| compound | symmetry | case | method | result |
|---|---|---|---|---|
| TiF4 + SiCl(CH3)3 → TiClF3 + SiF(CH3)3 (gas-phase ligand exchange) | - | - | ωB97M-V//ωB97X-D3(BJ) | Eckart transmission coefficient for the highest-energy transition state at 100 °C 1; Eckart transmission coefficient for the highest-energy transition state at 200 °C 1; Eckart transmission coefficient for the highest-energy transition state at 300 °C 1; Eckart transmission coefficient for the highest-energy transition state at 400 °C 1 |
| cubic Mg3CdTe4 | P-43m, no. 215 | Te-site N, chemically ordered alloy | DD-RSH-CAM | nearest-neighbour N–Te distance, charge state +3 2.06 Å; magnitude of the N displacement from its lattice site for defect charge +3 0.97 Å; nearest-neighbour N–Mg distance, charge state +1 2.08 Å; magnitude of the N displacement from its lattice site for defect charge +1 1.27 Å; nearest-neighbour N–Mg distance, charge state 0 2.04 Å; magnitude of the N displacement from its lattice site for defect charge 0 0.65 Å |